Computed values

LiPrSiO4 [I-4], (100) surface / r2SCAN (remark: 4f levels left out) / ionization potential 6.56 eV
chalcopyrite BeSiN2 [I-42d], (110) surface / r2SCAN / ionization potential 6.37 eV
CsKPd [Pnma], (100) surface / r2SCAN / ionization potential 2.09 eV
Hg2Cd2TeSe3 [C2, #5], (201) facet / r2SCAN+rVV10 / ionization potential 5.58 eV
CdTiO3 [Pnma, #62], (120) facet / r2SCAN / ionization potential 7.24 eV
YBO3 [R-3c, #167], (10-14) facet / r2SCAN / ionization potential 6.17 eV
ZnSiTeO6 [P4_2nm, #102], (100) facet / r2SCAN / ionization potential 8.18 eV
BaYAuTe3 [Cmcm, #63], (011) facet / r2SCAN+rVV10 / ionization potential 4.76 eV
Na3SeF [Pm-3m], (110) surface / r2SCAN / ionization potential 3.17 eV
Lu2SiO5 [P21/c], (100) surface / r2SCAN / ionization potential 6.11 eV
HgScInSnS6 [P2/c], (100) surface / r2SCAN+rVV10 / ionization potential 5.93 eV
NaB13C2 [Imma, #74], (010) facet / r2SCAN / ionization potential 2.67 eV